When ordered BaMg2Se2.5S0.5 (C2, #5) is calculated with PET-OMat-S (machine-learned potential), the vt (polycrystal) is 2.392 km s⁻¹ and the elastic Debye temperature θD is 266.1 K.

When ordered PbHf0.5Ti0.5O3 (Imm2, #44) is calculated with HSE06 hybrid DFT, the vt (polycrystal) is 2.504 km s⁻¹ and the elastic Debye temperature θD is 344.6 K.

We ran DFT (PBEsol) on LiMgAuSe2 (Pccm) and found that its vt (polycrystal) is 1.398 km s⁻¹ and its elastic Debye temperature θD is 167.5 K.

When ordered KAuSe0.25S0.75 (Pm, #6) is calculated with PET-MAD-S 1.6 (machine-learned potential), the vt (polycrystal) is 0.984 km s⁻¹ and the elastic Debye temperature θD is 103.8 K.

When Y3AgAuIn intermetallic (I4/mmm, #139) is calculated with SevenNet-0 (machine-learned potential), the vt (polycrystal) is 1.238 km s⁻¹ and the elastic Debye temperature θD is 143.3 K.

We ran r2SCAN meta-GGA on BaSrZnAs2 (Cmc21) and found that its vt (polycrystal) is 2.239 km s⁻¹ and its elastic Debye temperature θD is 241.3 K.

We ran HISS+SOC on ordered Cs0.5K0.5AgO2 (C2, #5) and found that its vt (polycrystal) is 1.443 km s⁻¹ and its elastic Debye temperature θD is 168.7 K.

We ran DFT (PBEsol) on Ge3 Si1 Sn2 (Cm, #8) and found that its vt (polycrystal) is 2.715 km s⁻¹ and its elastic Debye temperature θD is 302.7 K.